Compound, Symmetry, Theory, Remark, Result
Cr4C2SCl2, #194, r2SCAN+rVV10, -, total magnetic moment per atom 0.00 μB per atom
MoFe2 Laves phase, #194, r²SCAN, -, ρ_calc 8.81 g/cm^3; decomposition energy ΔE_d (compound minus competing phases) 141 meV per atom; atomization energy per atom 4.85 eV atom⁻¹; electronic DOS g(E_F) 0.70 per eV per atom
Co2Ni2H, #164, r²SCAN, -, largest site-resolved magnetic moment 1.71 Bohr magnetons; spontaneous magnetization 1.29 T; magnitude of the spin polarization at the Fermi level 69 %; energy of the lowest non-ferromagnetic order relative to the ferromagnetic state 15.7 meV per magnetic atom
NdNbB2S, #156, GGA-PBE, 4f moments left out, total magnetic moment per atom 0.00 μB per atom